DFT results

Calculations on tetragonal SnCdO2 in P4mm, No. 99 (under an applied pressure of 1.5 GPa) with r2SCAN+rVV10 yield an electron effective mass of 0.33 m_e.

Calculations on KCa4AsO3 in P-6m2 (-1% biaxial strain in the (10-10) plane) with HSE06@PBE yield a calculated minimum direct energy gap of 2.285 eV.

With rev-vdW-DF2, we obtain for orthorhombic CrMoO6 in Amm2, No. 38 an electron effective mass of 0.89 m_e.

With mBJ, we obtain for orthorhombic AlScYN3 in Imm2, No. 44 ((001) biaxial strain, ε∥ = +3.6%, ε⊥ = 0) a mh* (harmonic average over directions) of 0.491 m_e.

With GGA-PBEsol, we obtain for BeAl in P-6m2 (at 4 GPa) a D(E) averaged from about 0.2 eV below to about 0.2 eV above EF of 0.385 states/eV per atom and a ⟨vF⟩ of 11.48 10⁵ m/s.

Calculations on cubic PbGaNb6 in Pm-3, No. 200 with revPBE yield a D(E) averaged from about 0.2 eV below to about 0.2 eV above EF of 1.512 states/eV per atom.

With DFT-LDA, we obtain for rhombohedral GeGa2Te4 in R-3m, No. 166 (under an applied pressure of 3 GPa) a V/N of 24.3 Å³/atom.

Calculations on LaTaO4 in P-4m2 with GGA-PBE (remark: doubtful) yield an electron effective mass of 0.87 m_e.